DFT results

Formula & Space group & System & Method & Vibrational energy ħω of S in the fixed host (lowest of three modes) [meV] & Vibrational energy ħω of S in the fixed host (middle of three modes) [meV] & Vibrational energy ħω of S in the fixed host (highest of three modes) [meV] \\
\hline
Ru2Al3 & I4/mmm & S trapped at a vacancy of Ru, S next to 4 Ru and 5 Al, one Al atom moved from its own site to a site of Ru & DFT (r2SCAN) & 41 & 41 & 41 \\